Simulation summary

crystal; case; theory; remark; result
antipolar o-Hf0.5Zr0.5O2 (010) film (Pbca, freestanding, 6 cation layers thick); cations ordered in alternating Hf and Zr planes, 2 H2O added to each face of the 51 Å² surface cell, Miller indices for a 10.0 × 5.2 × 5.1 Å cell; r2SCAN+rVV10; "not checked against measurements; sensitive to the arrangement of H"; "change from the bulk in the spacing between cation layers 1 and 2 (counted from the face with the higher vacuum level) -2.0 %; change from the bulk in the spacing between cation layers 2 and 3 (counted from the face with the higher vacuum level) 0.5 %; change from the bulk in the spacing between cation layers 3 and 4 (counted from the face with the higher vacuum level) -0.2 %; change from the bulk in the spacing between cation layers 4 and 5 (counted from the face with the higher vacuum level) 0.4 %; change from the bulk in the spacing between cation layers 5 and 6 (counted from the face with the higher vacuum level) -1.5 %"
vacuum-separated HfO2 (100) slab containing 6 cation layers and constructed from the monoclinic structure (space group P21/c); adsorbate-free; r2SCAN+rVV10; this method missed its lab check; "change from the bulk in the spacing between cation layers 1 and 2 (counted from the surface, mean of both faces) -2.2 %; change from the bulk in the spacing between cation layers 2 and 3 (counted from the surface, mean of both faces) 0.2 %; change from the bulk in the spacing between cation layers 3 and 4 (counted from the surface, mean of both faces) -0.2 %"
a free-standing (100) film of 6 cation layers cut from monoclinic (P21/c) ZrO2; in-plane lattice relaxed, with areas as cut, bare; r2SCAN+rVV10; this method missed its lab check; "change from the bulk in the spacing between cation layers 1 and 2 (counted from the surface, mean of both faces) -1.9 %; change from the bulk in the spacing between cation layers 2 and 3 (counted from the surface, mean of both faces) 0.4 %; change from the bulk in the spacing between cation layers 3 and 4 (counted from the surface, mean of both faces) 0.0 %"